DFT results

crystal & symmetry & system & method & result \\
\hline
β-NOTa & P2$_{1}$/c & (001) in-plane biaxial strain of +2% & PBEsol & energy difference ΔE with respect to the unstrained lattice 13.92 meV atom⁻¹; average of the two in-plane principal stresses (tension taken as positive) 10.23 GPa \\
Cl$_{5}$Fr$_{2}$OW & I4mm & (001) in-plane biaxial strain of +2% & PET-MAD-S 1.6 (machine-learned potential) & energy difference ΔE with respect to the unstrained lattice 0.830 meV atom⁻¹; average of the two in-plane principal stresses (tension taken as positive) 0.253 GPa \\
Si2CGe & Pmm2 & -1.5% uniaxial strain along [010] & PET-MAD-S 1.6 (machine-learned potential) & energy difference ΔE with respect to the unstrained lattice 1.818 meV atom⁻¹; σ$_{uniaxial}$ (tensile > 0) -2.501 GPa \\
InGaSSe & P63mc & +2.25% shear strain between [1-100] and [0001] & rVV10 & energy difference ΔE with respect to the unstrained lattice 0.313 meV atom⁻¹; shear stress τ 0.165 GPa \\
InAl2As3 & Imm2 & -3.6% biaxial strain in the (001) plane & r2SCAN & energy difference ΔE with respect to the unstrained lattice 22.77 meV atom⁻¹; average of the two in-plane principal stresses (tension taken as positive) -4.284 GPa \\
Al$_{3}$BN$_{2}$P$_{2}$ & P-4m2 & (001) in-plane biaxial strain of +2.4% & LDA & energy difference ΔE with respect to the unstrained lattice 10.15 meV atom⁻¹; average of the two in-plane principal stresses (tension taken as positive) 5.281 GPa \\
Ga$_{2}$Se$_{3}$TeTl$_{2}$ & R3m & (0001) in-plane biaxial strain of +0.8% & r²SCAN+D3(BJ)-ATM & energy difference ΔE with respect to the unstrained lattice 0.945 meV atom⁻¹; average of the two in-plane principal stresses (tension taken as positive) 0.631 GPa \\
epsilon-Ag$_{3}$Sn & - & uniaxial strain ∥ [010]: -0.75% & r2SCAN & energy difference ΔE with respect to the unstrained lattice 0.215 meV atom⁻¹; σ$_{uniaxial}$ (tensile > 0) -0.605 GPa \\
wurtzite MgSe & P63mc & -1% biaxial strain in the (0001) plane & r²SCAN+D3(BJ)-ATM & energy difference ΔE with respect to the unstrained lattice 1.407 meV atom⁻¹; average of the two in-plane principal stresses (tension taken as positive) -0.873 GPa \\
rock-salt gallium mononitride & - & -3% equibiaxial strain in (111), other strain components zero & PET-OMat-S+D3(BJ) (machine-learned potential) & energy difference ΔE with respect to the unstrained lattice 32.21 meV atom⁻¹; average of the two in-plane principal stresses (tension taken as positive) -19.21 GPa \\
aluminum orthoarsenate (AlAsO$_{4}$) & I-4 & +3% equibiaxial strain in (001), other strain components zero & CHGNet 0.3.0 (machine-learned potential) & energy difference ΔE with respect to the unstrained lattice 4.258 meV atom⁻¹; average of the two in-plane principal stresses (tension taken as positive) 1.126 GPa \\
Al$_{3}$AsP$_{2}$ & I-4m2 & +3% equibiaxial strain in (001), other strain components zero & PET-OMAD-S+D3(BJ) (machine-learned potential) & energy difference ΔE with respect to the unstrained lattice 19.97 meV atom⁻¹; average of the two in-plane principal stresses (tension taken as positive) 4.850 GPa \\
Bi2O2Se & I4/mmm & +3% biaxial strain in the (100) plane & PBEsol & energy difference ΔE with respect to the unstrained lattice 14.07 meV atom⁻¹; average of the two in-plane principal stresses (tension taken as positive) 3.992 GPa \\
As$_{2}$In$_{7}$P$_{2}$Sb$_{3}$ & R3m & [0001] axis strained by +2.4%, remaining dimensions unchanged & PET-OMat-S (machine-learned potential) & energy difference ΔE with respect to the unstrained lattice 4.595 meV atom⁻¹; σ$_{uniaxial}$ (tensile > 0) 1.918 GPa \\
Al$_{4}$NSb$_{3}$ & I-42m & uniaxial strain ∥ [110]: +3% & r²SCAN+SOC & energy difference ΔE with respect to the unstrained lattice 6.538 meV atom⁻¹; σ$_{uniaxial}$ (tensile > 0) 2.977 GPa \\
Mg2CdZnTe4 & P-4m2 & +3% biaxial strain in the (110) plane & PBEsol & energy difference ΔE with respect to the unstrained lattice 6.839 meV atom⁻¹; average of the two in-plane principal stresses (tension taken as positive) 1.129 GPa \\
Mg$_{2}$O$_{3}$Zn & P4/nmm & uniaxial strain ∥ [100]: +3% & rigid-ion Morse (force field) & energy difference ΔE with respect to the unstrained lattice 6.498 meV atom⁻¹; σ$_{uniaxial}$ (tensile > 0) 7.239 GPa \\
rock-salt calcium monoselenide & Fm-3m & [111] axis strained by +1.5%, remaining dimensions unchanged & optB88-vdW & energy difference ΔE with respect to the unstrained lattice 1.637 meV atom⁻¹; σ$_{uniaxial}$ (tensile > 0) 1.302 GPa \\
PtSe$_{8}$SnZr$_{2}$ & P3m1 & (0001) in-plane biaxial strain of +3% & BEEF-vdW & energy difference ΔE with respect to the unstrained lattice 17.13 meV atom⁻¹; average of the two in-plane principal stresses (tension taken as positive) 3.192 GPa \\
CoMnSnTi & F-43m & +3% equibiaxial strain in (001), other strain components zero & r2SCAN & energy difference ΔE with respect to the unstrained lattice 32.78 meV atom⁻¹; average of the two in-plane principal stresses (tension taken as positive) 11.93 GPa \\
CuLiSc$_{2}$Se$_{4}$ & I-42m & under +1.8% shear between [100] and [001] & r2SCAN & energy difference ΔE with respect to the unstrained lattice 0.383 meV atom⁻¹; shear stress τ 0.268 GPa \\
InGa4P3Sb2 & R3m & +3% biaxial strain in the (0001) plane, other dimensions held & PBEsol & energy difference ΔE with respect to the unstrained lattice 19.83 meV atom⁻¹; average of the two in-plane principal stresses (tension taken as positive) 4.040 GPa \\
ordered Ga$_{0.25}$Al$_{0.75}$As & P-43m & (001) in-plane biaxial strain of +1.5% & PBEsol & energy difference ΔE with respect to the unstrained lattice 3.318 meV atom⁻¹; average of the two in-plane principal stresses (tension taken as positive) 1.548 GPa \\
Zn2Ge2P2SbAs & P1 & +2.4% biaxial strain in the (001) plane, other dimensions held & r²SCAN+D3(BJ)-ATM & energy difference ΔE with respect to the unstrained lattice 12.48 meV atom⁻¹; average of the two in-plane principal stresses (tension taken as positive) 3.558 GPa \\